Task: estimate the r²SCAN result for TiIr2In (space group I4/mmm).
Answer: resistivity ρ at 300 K 12 μΩ-cm

Task: estimate the HSE result for RbKSn2Sb2 (space group P4mm).
Answer: calculated electronic band gap 0.0 eV

Task: estimate the GGA-PBEsol result for CdHg5Se2Te4 (space group Cm) (P = 2 GPa).
Answer: lowest optical phonon frequency at Γ (imaginary shown as negative) 14.86 1/cm

Q: What does r²SCAN give for TaCoGe (space group P4/nmm) (-0.75% uniaxial strain along [001])?
A: The lowest optical phonon frequency at Γ (imaginary shown as negative) is 92.76 1/cm.

Q: What does r²SCAN give for Ni2PtMn (space group P4/mmm) (in the Ni2PtPd lattice)?
A: The calculated electronic band gap is 0.0 eV.

Q: What does GGA-PBEsol give for TiHfNbC3 (space group Imm2)?
A: The polycrystalline longitudinal sound velocity is 7.845 km/s, the speed of sound (shear waves, polycrystal) is 4.770 km/s and the Debye temperature from elastic constants is 704.3 K.

Q: What does GGA-PBEsol give for KLaO2 (space group R-3m) (P = 5 GPa)?
A: The lowest optical phonon frequency at Γ (imaginary shown as negative) is 108.7 1/cm, the mean κ_lat (T = 300 K) is 7.282 W m-1 K-1, the lattice thermal conductivity κ_⊥ (normal to c) at 300 K is 8.692 W m-1 K-1, the c-axis lattice thermal conductivity at 300 K is 4.463 W m-1 K-1 and the average lattice thermal conductivity of the isotopically pure crystal at 300 K is 7.313 W m-1 K-1.

Q: What does HSE give for Ag2CdZrS4 (space group I-42m)?
A: The calculated electronic band gap is 2.3 eV.

Q: What does r²SCAN give for MgZn3Si2O8 (space group Cm)?
A: The hole effective mass (harmonic mean over directions) is 1.241 m_e and the highest Gamma-point phonon wavenumber of the calculated cell is 841.9 1/cm.

Task: estimate the r²SCAN result for RuGa2 (space group Fddd) (under biaxial strain of +1% in the (100) plane) (remark: without LO-TO splitting).
Answer: highest optical phonon frequency at Γ 283 1/cm

Q: What does HSE give for NbCoNiAl (space group F-43m) (P = 6 GPa)?
A: The DOS within ~0.2 eV of E_F is 0.396 states/eV per atom, the spin polarization near the Fermi level is -3.01 % and the largest on-site spin moment is 1.778 Bohr magnetons.

Q: What does GGA-PBEsol give for BeInAlTe2Se2 (space group C2)?
A: The average electron effective mass is 0.18 m_e.